Task: estimate the rev-vdW-DF2 result for O2* → 2 O* on Cp-precovered Ru(0001) (1.3 Cp/nm²) (slab cell with a surface area of 1.59 nm²) (remark: not checked against measurements; an adsorbed state may be short-lived; it may split as it lands).
Answer: ΔrE for separately adsorbed species -3.70 eV

Task: estimate the RPBE on rescaled r2SCAN geometries result for a free-standing 0.68 nm thick (110) film of Ir in Fm-3m (5 atomic layers, with 9.5 H atoms/nm² adsorbed in an ordered layer on the top face, 300 K, current along [1-10]) (remark: not checked against measurements; functionals differ widely on its moments).
Answer: width-normalized ballistic conductance 14.8 G₀/nm, ballistic conductance per unit cross-sectional area 1.66 ×10¹⁵ S/m², ratio of ballistic conductance per cross-sectional area to that of the bulk 0.835, σ/σ_bulk (same constant τ) 0.499 and G_bal/G_bal,clean along the same crystal direction 1.01

Task: estimate the r2SCAN+rVV10 result for the reaction As (adatom) + Ge (top layer) → As (top layer) + Ge (adatom) (incorporation of an adatom) on otherwise bare Si(001)-2×1 surface with a full top layer of Ge atoms (in-plane supercell area 2.36 nm²).
Answer: average bond length between the As adatom and the host atoms 2.44 Å and average As–substrate bond length for As incorporated in the top layer 2.44 Å

Task: estimate the DFT-PBEsol result for antiperovskite Y3TlC in Pm-3m (structure optimized with r2SCAN) (remark: its Fermi surface is small, so slight doping could change this greatly).
Answer: specific Sharvin conductance, (001) plane 0.0218 ×10¹⁵ S/m², specific Sharvin conductance, (110) plane 0.0200 ×10¹⁵ S/m² and specific Sharvin conductance, (111) plane 0.0200 ×10¹⁵ S/m²

Task: estimate the r2SCAN with semicore states result for an O atom (bonded to 2 In and 1 Zn at 1.96 to 2.11 Å) in a-In–Ga–Zn–O with cation ratio In:Ga:Zn = 2:1:2 (pristine structure from quench run 4) (remark: such values missed their lab check; a learned potential made the glass; the sign means little, as η is near 1).
Answer: oxygen-17 quadrupolar coupling C_Q -4.29 MHz

Task: estimate the r2SCAN-D4//ωB97X-D3(BJ) result for the gas-phase DI process e⁻ + SiF(OH)2 → 2e⁻ + SiF(OH)⁺ + OH (remark: not checked against measurements).
Answer: thermodynamic energy threshold E_thr at 0 K 13.18 eV

Q: What does hybrid DFT (HSE06) give for interstitial H near the interface of HfO2/SiO2 on Si(110) (1.7 Å into the amorphous HfO2 from interface 3, the second interface of SiO2 with HfO2, bonded to 1 O at charge +1, bonded to 2 Hf at charge -1) (remark: one site in one model)?
A: The net spin magnetic moment in charge state 0 is 1 μB, the net atomic charge on the H atom from IAO population analysis, charge state 0 is 0.01 e and the max. Hirshfeld spin per atom (H, q = 0) is 0.68 μB.

Task: estimate the PBEsol ΔSCF on HSE06 geometries result for a Hf atom (bonded to 5 O at 2.03 to 2.31 Å; 2.1 Å from the defect's centre; 2.8 Å into the amorphous HfO2 from the interface) at an O vacancy (charge -1; spin moment 1 μB; 1.7 Å into the amorphous HfO2 from the interface) in a stack of bilayer of a-HfO2 on top of a-Al2O3 (remark: atoms' shifts narrowly missed their lab check; one small model of the interface; includes a wider rearrangement of the stack; the frozen core made Hf's shifts 21% too large in test molecules).
Answer: Hf 4f ΔBE, initial-state part (with defect minus without, same atom) -0.65 eV and core-hole screening contribution to the Hf 4f shift with respect to the same atom in the absence of the defect -0.65 eV

Task: estimate the rev-vdW-DF2//r2SCAN+rVV10 result for the etch step *GaF + *N + HF(g) + H2O(g) → *GaF-F + *N-H + H2O(g) (HF splitting its H-F bond over GaF and N, with H2O as the proton's relay) on GaN(10-10), with one F on each top Ga and one H on each top N (0.99 nm² slab cell) (remark: not checked against measurements; includes a rearrangement after desorption).
Answer: desorption energy (E_des) of the gas-phase product -0.76 eV

Q: What does PBEsol ΔSCF on r2SCAN+rVV10 geometries give for an I atom (bonded to 2 Ru and Al of the surface) of reacted TiI4 (split into I3Ti (on Al and Ru) and I (on Al and Ru)) on bare RuAl (110) substrate (coverage = 1.00/nm2) (remark: not checked against measurements; other products may be lower)?
A: The core-level I 3d5/2 binding-energy shift (relative to I bonded to Ti in gaseous titanium tetraiodide, after adding the adsorbate-free surface's work function) is -1.66 eV.

Q: What does DFT (LDA) give for Zn and Si co-doped wurtzite AlN (8.33% and 8.33% of cation sites, respectively) ((0001) film, biaxial strain ε = +3%, one quasi-random cation arrangement in an Al40Zn4Si4N48 cell) (remark: the same calculation in r2SCAN+rVV10 missed its lab check)?
A: The electromechanical coupling coefficient k_t² is 15.9 %.

Task: estimate the ωB97M-V//ωB97X-D3(BJ) result for dissociative ionization of gas-phase WH2F4 by electron impact to give WHF4⁺ + H + 2e⁻ (remark: not checked against measurements).
Answer: thermodynamic energy threshold E_thr at 0 K 11.06 eV

Q: What does CCSD(T)//ωB97X-D3(BJ) give for the gas-phase ion-pair formation e⁻ + 4-ClC6H4NH2 → C6H5ClN⁺ (SMILES [NH]c1ccc(Cl)cc1) + H⁻ + e⁻ (parent molecule: 4-chloroaniline) (remark: not checked against measurements)?
A: The thermodynamic energy threshold E_thr at 0 K is 10.99 eV.

Q: What does rev-vdW-DF2 give for the surface reaction CHCHC(O)CCHC_ads → CCHC(O)CCHC_ads + H_ads on single-crystal Mo(110)?
A: The r(C···H) of the scissile bond in the transition structure is 1.53 Å, the absolute value of the transition-state imaginary frequency, frozen slab is 1104 cm^-1, the net atomic Bader charges summed over the adsorbate in the transition state is -3.09 e and the ZPE difference between transition state and initial state is -0.14 eV.

Task: estimate the LAK on r2SCAN geometries result for a Zn atom (neighbours O at 1.99, 1.99 and 1.99 Å; H at 1.62 Å; nearest metal Zn at 2.91 Å; 1.62 Å from the defect) at interstitial H (charge -1; as H on metal; nearest metals Zn at 1.6 Å, Zn at 1.8 Å, In at 2.2 Å, Zn at 2.6 Å and Zn at 3.4 Å) in a-In-Zn-O (cation ratio In:Zn = 1:3) (remark: such values missed their lab check; a learned potential made the glass; usually not the lowest form at this charge; includes a lasting rearrangement of the glass).
Answer: nuclear quadrupole coupling constant C_Q of ⁶⁷Zn 10.6 MHz and quadrupolar asymmetry parameter ηQ 0.66

Task: estimate the r2SCAN-D4//ωB97X-D3(BJ) result for the gas-phase dissociative ionization e⁻ + GaCl3(AsH3) → GaCl2(AsH3) + Cl⁺ + 2 e⁻ (remark: not checked against measurements).
Answer: thermodynamic energy threshold E_thr at 0 K 17.26 eV